First-principles data

compound & system & functional & remark & C_Q(⁷¹Ga) [MHz] \\
\hline
amorphous InGaZnO4 (cooled at 3 K/ps) & Ga atom (bonded to 4 O; 3.85 Å from the defect) at an O vacancy holding one H (charge -1; as H on metal; the missing O was bonded to 2 In and 1 Ga; nearest metals Ga at 1.5 Å, In at 1.8 Å, In at 2.3 Å, Zn at 3.1 Å and Zn at 3.2 Å) & LAK on r²SCAN geometries & such values missed their lab check; a learned potential made the glass; it may ionize in a larger cell; metals trap two of the electrons, and in HSE06 such forms are almost never as stable as charge +1 & 23.2 \\